Simulation summary

bixbyite In₂O₃(111) with a bridging hydroxyl coverage of 3.4 OH/nm², reaction O-GaEt2* + H2O → O-GaEt(OH)* + C2H6 (co-reactant's ligand exchange; following O-H* + GaEt3 → O-GaEt2* + C2H6; the grafted Ga is bonded to one O and one OH of the surface), surface supercell of 1.78 nm² | r²SCAN+rVV10 | d_Ga-O (new bond, final state): 1.89 Å